Crystal & Functional & Shortest distance across [Å] & Interface dipole [eV] \\
\hline
face-centered cubic Ag (100) on cubic KHgF3 (100) & r2SCAN+rVV10 & 2.21 & -1.32 \\